At the rev-vdW-DF2 level, 3-hexyne adsorbed on Ru(0001), with a quarter layer of O in hcp hollows (2×2) (intact molecule, surface coverage 0.99 nm^-2) (remark: not checked against measurements) shows an adsorption energy E_ads (negative = exothermic) of -2.94 eV.
At the rev-vdW-DF2//r²SCAN+rVV10 level, clean anatase TiO2(001) with adsorbed NH3 (intact molecule, surface coverage 0.78 nm^-2) (remark: the real surface's reconstruction is left out; a bond of the surface opens) shows an adsorption energy E_ads (negative = exothermic) of -1.61 eV.
According to rev-vdW-DF2//r²SCAN+rVV10, imidazole adsorbed on Si(100)-(2×1), with one H on each dimer atom (coverage 0.85 per nm², intact) (remark: not checked against measurements) has an adsorption energy E_ads (negative = exothermic) of -0.30 eV.
At the RPBE-D3//r²SCAN+rVV10 level, AlEt3 adsorbed on amorphous SiO2 with 4.1 Si-CH3 per nm² (intact molecule, surface coverage 0.69 nm^-2) (remark: not checked against measurements; one small patch, and a learned potential made the glass; counts from the monomer, though the vapour can be largely dimers; at best metastable, as a reacted form is lower in r2SCAN+rVV10) shows an adsorption energy E_ads (negative = exothermic) of -0.86 eV.
At the optB88-vdW//rev-vdW-DF2 level, TaCl4 adsorbed on the N termination of epsilon-TaN(10-11) (remark: the same calculation in rev-vdW-DF2 missed its lab check) shows an E_ads (negative if bound) of -5.17 eV and a formation energy referenced to solid Ta and gas-phase HCl and H2 of -7.74 eV.
At the optB88-vdW//rev-vdW-DF2 level, SiCl3CH3 adsorbed on Mo(110) (remark: the same calculation in rev-vdW-DF2 missed its lab check) shows an E_ads (negative if bound) of -0.76 eV and a reaction energy of formation from gaseous CH4, SiH4, HCl and H2 of -3.22 eV.
According to optB88-vdW//rev-vdW-DF2, CO adsorbed on CoSi2(110) exposing both Co and Si atoms (remark: the same calculation in rev-vdW-DF2 missed its lab check) has an E_ads (negative if bound) of -1.71 eV and an energy of formation from CH4(g), H2O(g) and H2(g) of 0.92 eV.
According to HSE06-D3//r²SCAN+rVV10, Mo(CO)6 adsorbed on Si0.5Ge0.5(100)-(2×1), with one H on each dimer atom (coverage 0.82 per nm², intact) (remark: not checked against measurements; one random arrangement of the alloy) has an adsorption energy E_ads (negative = exothermic) of -0.57 eV.